Task: estimate the a mean-field microkinetic model on rev-vdW-DF2 (worse than guessing on published processes) result for thermal ALD of Ir on Ir(111) from Ir(MeCp)(cod), then N2O (doses: 10 Pa for 2 s then 100 Pa for 10 s, with 5 s purges, cod: 1,5-cyclooctadiene) (remark: this model missed its lab check; the model has no sink for the precursor's carbon, so any that stays limits growth; etching; that may be false, as this functional puts deposition too far uphill; the outcome rests on a by-product's vapour pressure, which is very unsure; etching may be this functional's error).
Answer: net Ir loading per cycle at T = 400 °C -1.2 atoms/nm²